Calculated properties

According to HSE06 on r2SCAN geometries, an O atom (bonded to 3 In at 2.06 to 2.09 Å) in amorphous InGaZnO$_{4}$ cooled from the melt at 3 K/ps (defect-free, quenched sample 2) (remark: such values missed their lab check; a learned potential made the glass) has an electric quadrupole coupling constant C_Q of the O-17 nucleus of 4.78 MHz.